Computed values

| Compound | System | Method | Remark | Ground-state Bader charge of Hf [e] | Atoms-in-molecules (AIM) charge on Hf with the core vacancy present and its charge counted [e] |
|---|---|---|---|---|---|
| fluorinated m-HfO$_2$(-111) at a coverage of 18.3 F atoms nm⁻² | surface Hf atom (bonded to 4 F and 4 O; 2.2 Å below the adsorbate-free surface's top heavy atom) beside intact adsorbed SiHMe3, coverage 0.76 × 10¹⁴ cm⁻² | r2SCAN on r2SCAN+rVV10 geometries | the surface is metastable, as it has a lower form; a bond of the surface opens | 2.73 | 2.92 |